Computed values

Rh5Sr2B4 [Fmmm, No. 69] was studied in DFT (r2SCAN), where its ρλ along the worst axis equals 21.0 ×10⁻¹⁶ Ω m².
ScY2Tl3S6 [C2/m, No. 12] was studied in r2SCAN+rVV10, where its shortest Sc–S distance equals 2.62 angstrom, its shortest Y–S distance equals 2.73 angstrom and its shortest Tl–S distance equals 3.17 angstrom.
Within DFT (r2SCAN), WP (tungsten monophosphide) [P-6m2, No. 187] is found to have a volume-specific absorption cross-section σ_abs/V of a small sphere in H₂O (400–700 nm) of 11 μm²/μm³ and a volume-specific absorption cross-section σ_abs/V of a small sphere in H₂O (700–1350 nm) of 8.6 μm²/μm³.
CrCuNa2F7 [Pnma, No. 62] was studied in r2SCAN+U, where its Vzz(Cu) equals -25.9 ×10²¹ V/m², its Cu quadrupolar asymmetry parameter ηQ equals 0.56, its Cu quadrupolar coupling constant CQ (absolute value) equals 138 MHz, its position of the highest-frequency peak in the copper NQR spectrum equals 72.5 MHz, its Vzz(Cr) equals 1.40 ×10²¹ V/m² and its Cr quadrupolar asymmetry parameter ηQ equals 0.39.
PuPbF6 [R-3m, No. 166] was studied in DFT (r2SCAN), where its electron effective mass in the ab plane equals 16 m0 and its effective mass of electrons along the crystallographic c axis equals 22 m0.
TiY4Si2O9F6 [Cmcm, No. 63] was studied in DFT (r2SCAN), where its mh* along c equals 6.3 m0, its effective mass of holes in the a direction equals 11 m0 and its hole effective mass along b equals 20 m0.
Within r2SCAN+rVV10, FeHo6Sb2 [P-62m, No. 189] (remark: 4f levels left out) is found to have a calculated electronic band gap Eg with SOC included of 0.00 eV.
Within r2SCAN+U, Ra2YbPuO6 [Fm-3m] is found to have a shortest Pu–O distance of 2.14 angstrom, a shortest Yb–O distance of 2.22 angstrom and a shortest Ra–O distance of 3.08 angstrom.
LaRh2Ir [R-3m] was studied in DFT (r2SCAN), where its N(EF) with SOC equals 0.88 per eV per atom and its SOC-corrected cohesive energy equals 5.72 eV per atom.
Within DFT (r2SCAN), ZrInAuS3 [Cmcm, No. 63] is found to have a VB1–VB2 splitting of 0.88 eV.
Within DFT (r2SCAN), PdCoTiZr [P4mm, No. 99] is found to have a Vzz(Zr) of -6.41 ×10²¹ V/m², a Zr quadrupolar asymmetry parameter ηQ of 0.00, a Zr quadrupolar coupling constant CQ (absolute value) of 27.3 MHz, a position of the highest-frequency peak in the zirconium NQR spectrum of 8.18 MHz, a Vzz(Ti) of 1.66 ×10²¹ V/m² and a Ti quadrupolar asymmetry parameter ηQ of 0.00.
Within r2SCAN+rVV10, C48H26S2 [C2, No. 5] is found to have a Vzz(S) of 17.0 ×10²¹ V/m², a S quadrupolar asymmetry parameter ηQ of 0.63, a S quadrupolar coupling constant CQ (absolute value) of 28.5 MHz and a position of the highest-frequency peak in the sulfur NQR spectrum of 15.2 MHz.
CaY5As6 [C2/m] was studied in r2SCAN+rVV10, where its ε2^inter(0.5 eV) equals 10, its ε2^inter(0.75 eV) equals 12, its ε2^inter(1 eV) equals 10, its ε2^inter(1.25 eV) equals 10, its ε2^inter(1.5 eV) equals 10 and its ε2^inter(2 eV) equals 7.6.
Within DFT (r2SCAN), Ti5Ru3 [P4/mmm] is found to have a mean Bader basin volume V_Bader of Ti of 11.3 Å^3 and a mean Bader basin volume V_Bader of Ru of 20.9 Å^3.
Within r2SCAN shifted to the HSE06 gap + SOC, HgRb2I2F2 [I4/mmm, No. 139] is found to have a static index of refraction (electronic only) of 1.88, a clamped-ion dielectric permittivity ε(∞) of 3.55, an index of refraction at 589 nm of 1.95, a long-wavelength birefringence of 0.280, an optical anisotropy Δn (589 nm) of 0.346 and an Abbe value of 15.
Within r2SCAN+rVV10, FrCl3 [Pnma] is found to have a VB1–VB2 splitting of 0.00 eV.